According to r2SCAN+rVV10//rev-vdW-DF2, the H-transfer step from adsorbed CH<sub>2</sub>CHCH<sub>2</sub> to the Pt(111) surface, CH<sub>2</sub>CHCH<sub>2</sub>* → CH<sub>2</sub>CHCH* + H* (remark: not checked against measurements) has a reaction energy at infinite separation of the adsorbed species of 0.01 eV.

According to PBEsol ΔSCF on HSE06 geometries, an Al atom (bonded to 4 O at 1.73 to 1.78 Å; 2.2 Å from the defect's centre; 2.9 Å into the amorphous Al2O3 from the interface) at an O vacancy (charge +2; 1.0 Å into the amorphous Al2O3 from the interface) in a stack of non-crystalline Al<sub>2</sub>O<sub>3</sub> on the (-201) plane of beta-phase Ga<sub>2</sub>O<sub>3</sub> (remark: atoms' shifts narrowly missed their lab check; one small model of the interface; the glass has partly ordered; the frozen core made Al's shifts 12% off in test molecules) has a ΔE<sub>B</sub>(Al 2p) relative to the same atom in the defect-free system of 1.04 eV, an initial-state Al 2p binding energy shift relative to the same atom in the defect-free structure of 0.94 eV and a core-hole screening contribution to the Al 2p shift with respect to the same atom in the absence of the defect of 0.10 eV.